Computed values

According to rev-vdW-DF2, MeNHNH2 adsorbed on bare Cu(111) (1.14 intact molecules per nm²) has a shortest N-Cu bond length between adsorbate and surface of 2.17 Å.